DFT results

| Crystal | Symmetry | System | Functional | Remark | Shortest distance from Ca to the nearest Ca [Å] | Shortest distance from Ca to the nearest Si [Å] | Shortest distance from Si to the nearest Si [Å] |
|---|---|---|---|---|---|---|---|
| CaSi | Cmcm | randomly placed Si atoms on Ca sites, 6.2 per 100 lattice sites, or 12% of the Ca sites | DFT-PBEsol | many defects may have changed form on relaxing | 3.38 | 2.83 | 2.32 |